DFT results

r2SCAN with the gap of HSE06, with independent particles run on Pd2ZrS4 [I4_1/a] finished: film k at 248 nm = 2.10, refractive index n of the film at 248 nm = 2.90
r2SCAN+rVV10, with independent particles run on VTe3 [Cmcm] finished: film k at 248 nm = 2.26, refractive index n of the film at 248 nm = 1.27
r2SCAN+U with the gap of HSE06, with independent particles run on Li2HfMoO6 [R3] finished: film k at 248 nm = 1.72, refractive index n of the film at 248 nm = 2.77
r2SCAN with the gap of HSE06, with independent particles run on pyrochlore bismuth pyrotitanate finished: film k at 248 nm = 2.11, refractive index n of the film at 248 nm = 2.64
r2SCAN, with independent particles run on Nb15Si4N21 [P-6m2] finished: film k at 248 nm = 1.76, refractive index n of the film at 248 nm = 2.67
r2SCAN, with independent particles run on WRe9Ru2Os3 [P-62m] finished: film k at 248 nm = 3.86, refractive index n of the film at 248 nm = 2.33
r2SCAN+U with the gap of HSE06, with independent particles run on ordered W0.5Mo0.5O3 [R3] finished: film k at 248 nm = 1.60, refractive index n of the film at 248 nm = 3.30
r2SCAN+rVV10, with independent particles run on CdBi2 [Pnnm] finished: film k at 248 nm = 2.47, refractive index n of the film at 248 nm = 1.05
r2SCAN+rVV10 with the gap of HSE06, with independent particles run on MgAl2Te4 [I-4] finished: film k at 248 nm = 1.88, refractive index n of the film at 248 nm = 3.45
r2SCAN with the gap of HSE06, with independent particles run on Ba3SbN [P6_3/mmc] finished: film k at 248 nm = 1.94, refractive index n of the film at 248 nm = 1.79
r2SCAN+D4, with independent particles run on TiTa2B3 [Cmcm] finished: film k at 248 nm = 2.38, refractive index n of the film at 248 nm = 2.46
r2SCAN, with independent particles run on Al3B5 [R-3m] finished: film k at 248 nm = 1.63, refractive index n of the film at 248 nm = 2.12